Calculated properties

compound	space group	method	result
Ga4Sb3As	P-43m	PBEsol	theoretical density 5.517 g/cm3; mean nearest-neighbour (NN) spacing 2.554 angstrom; lattice parameter along the a axis 6.004 angstrom; average distance from Sb to its 4 nearest neighbors 2.632 angstrom; average distance from As to its 4 nearest neighbors 2.507 angstrom
Cr3Sn	Pm-3n	PBEsol	theoretical density 8.613 g/cm3; mean nearest-neighbour (NN) spacing 2.436 angstrom; lattice parameter along the a axis 4.731 angstrom; mean bond length between the Sn site and its 12 nearest neighbours 2.645 angstrom